Computed values

With PBEsol, we obtain for Li1 Mo1 O1 P1 [Pmma] (ε$_{biax}$ = +2.4% in the (100) plane) a volume of 14.6 Å³/atom.
Calculations on LaYScAlO6 [R3] (-1.5% uniaxial strain along [11-20]) with LDA yield a volume of 11.9 Å³/atom.
With WC, we obtain for CrCd3 [Pm-3m] (remark: not the ground state) a bulk modulus of 75 GPa.
With HSE06, we obtain for Ag2 Cu1 In2 [I4mm] a volume of 19.2 Å³/atom.
With PBEsol, we obtain for O4 Tl3 V1 [Imm2] an elastic Debye temperature of 146.2 K.
With HSE06, we obtain for Cd4 Pb2 S1 Se5 [P3m1] a volume of 31.4 Å³/atom.
With PBEsol+SOC, we obtain for Br6 Cs2 Np1 [Fm-3m] (remark: not the ground state) a magnetic moment of 0.30 μB/atom.
Calculations on Cu3 Pt4 W1 [I4/mmm] with PBEsol yield a calculated band gap of 0.00 eV.